Computed values

Calculations on NaCo2Si4 (R-3m) with r²SCAN yield a formation energy of -0.3 eV atom⁻¹. Calculations on In3AsSe6 (P-1) with r2SCAN+rVV10 yield a calculated band gap of 1.0 eV.